Within r2SCAN, Ti3NbN in Pm-3m is found to have a density of states within about 0.4 eV of the Fermi level of 0.617 states/eV per atom.
Sn3Nb4 in I4/mmm, #139 was studied in AM05, where its density of states within about 0.4 eV of the Fermi level equals 0.583 states/eV per atom.
Within HSE12s, an Ag substitutional on Au (next to 1 Au, 4 Bi, 4 Cu and 1 Sn) in BiSnCu2Au2 in I4mm, #107 (1/10 substitution) is found to have a density of states within about 0.4 eV of the Fermi level of 0.298 states/eV per atom.
Within r2SCAN, a Li substitutional on Cu in L11 CuPt in R-3m, #166 (1/16 substitution) is found to have a density of states within about 0.4 eV of the Fermi level of 0.478 states/eV per atom.
A neutral Au vacancy in YAuGa6 in P4/mmm (32-atom cell) was studied in r2SCAN, where its density of states within about 0.4 eV of the Fermi level equals 0.267 states/eV per atom.
Within BLYP, neutral interstitial B in CuTaGe2 in P4/nmm, #129 (simulation box of 32 atoms) is found to have a density of states within about 0.4 eV of the Fermi level of 0.281 states/eV per atom.
Ni substituting for Zn (next to 4 Ge and 8 Pt) in MgPt4Zn2Ge in P4/mmm (25% Ni) was studied in r2SCAN, where its density of states within about 0.4 eV of the Fermi level equals 0.325 states/eV per atom, its spin polarisation near the Fermi level equals -22.22 %, its net spin moment of the cell equals 0.778 μB and its largest spin moment on one atom equals 0.647 μB.
Within r2SCAN, a neutral Mn-on-Cu antisite in Mn3CuAl4 in P4/mmm (32-atom cell) is found to have a density of states within about 0.4 eV of the Fermi level of 0.502 states/eV per atom, a spin polarisation near the Fermi level of -29.94 %, a net spin moment of the cell of 35.55 μB and a largest spin moment on one atom of 2.993 μB.
A neutral Mg-on-Cu antisite in CuIrMg4 in P4/mmm, #123 (simulation box of 24 atoms) was studied in HSE06, where its density of states within about 0.4 eV of the Fermi level equals 0.229 states/eV per atom.
Within r²SCAN+SOC, a neutral C vacancy (next to 6 V) in VNbC in P3m1, #156 (simulation box of 36 atoms) is found to have a density of states within about 0.4 eV of the Fermi level of 0.639 states/eV per atom.
Sn substituting for Si in ZrSiP2 in Pm (25% Sn) was studied in HSE06, where its density of states within about 0.4 eV of the Fermi level equals 0.045 states/eV per atom.
A Hf substitutional on Ti in AlNbTiC in P-3m1, #164 (1/8 substitution) was studied in PBEsol, where its density of states within about 0.4 eV of the Fermi level equals 0.347 states/eV per atom.